First-principles data

PBEsol predicts that the band of the rock of BH2 bonded to Ge and Si (one mode per cell) at the reacting site after the step BH3(g) → BH2* + H* (at the two atoms of one dimer (bare Si and bare Ge)) on otherwise hydrogen-saturated 2×1 silicon (001) surface (2.4 nm² surface cell) (remark: the product may have lower forms) has a vibrational frequency in the harmonic approximation of 528 cm-1.